Calculated properties

We ran DFT (r2SCAN) on an O atom (bonded to 4 In at 2.09 to 2.32 Å) in non-crystalline In₂O₃ (pristine structure from quench run 6) (remark: such values missed their lab check; a learned potential made the glass) and found that its quadrupole coupling C_Q of ¹⁷O is 5.08 MHz and its field-gradient asymmetry η is 0.66.
When an O atom (neighbours Ga at 1.82 Å (which has 4 O), Zn at 1.87 Å (3 O), Zn at 1.90 Å (4 O); 2.38 Å from the defect) at an O vacancy holding two H (charge 0; as two H on metals; the missing O was bonded to 1 Ga and 3 Zn; nearest metals Zn at 1.7 Å, Zn at 2.0 Å, Ga at 2.3 Å, Zn at 2.9 Å and Ga at 3.2 Å) in non-crystalline In–Ga–Zn oxide with [In]:[Ga]:[Zn] = 1:3:2 is calculated with DFT (r2SCAN) (remark: such values missed their lab check; a learned potential made the glass), the quadrupole coupling C_Q of ¹⁷O is 5.24 MHz and the field-gradient asymmetry η is 0.52.
We ran DFT (r2SCAN) on an O atom (bonded to 2 Ga and 1 Zn at 1.83 to 2.07 Å) in non-crystalline In–Ga–Zn oxide with [In]:[Ga]:[Zn] = 1:4:1 (pristine structure from quench run 3) (remark: such values missed their lab check; a learned potential made the glass) and found that its quadrupole coupling C_Q of ¹⁷O is 5.93 MHz and its field-gradient asymmetry η is 0.60.
We ran HSE06 on r2SCAN geometries on an O atom (bonded to 3 In at 2.04 to 2.18 Å) in non-crystalline In–Ga–Zn oxide with [In]:[Ga]:[Zn] = 4:1:1 (pristine structure from quench run 6) (remark: such values missed their lab check; a learned potential made the glass) and found that its quadrupole coupling C_Q of ¹⁷O is 6.10 MHz.